First-principles data

PBE+D3(BJ) predicts that a 2D form of hexagonal InS (space group P63/mmc) (2L) has a cleavage energy of 0.30 J/m2. DFT-r2SCAN predicts that neutral O at an interstitial site in trigonal N8Ti7W (space group P-3m1) (32-atom host supercell, chemical potentials taken from the elemental phases) has a formation energy of 1.10 eV.